Calculated properties

- rhombohedral ruthenium cobalt silicide Ru3Co5Si8 (R3, No. 146), platinum substituting for cobalt (PtCo) (next to 7 Si), 1 in 10: BLYP (remark: doubtful: it includes the strain energy of another functional's geometry) ΔE_sub 0.25 eV